DFT results

tetragonal Tb2ZnSb4 (P-4m2, no. 115) by r2SCAN+rVV10 (remark: 4f moments left out) => magnetic moment 0.00 Bohr magnetons per atom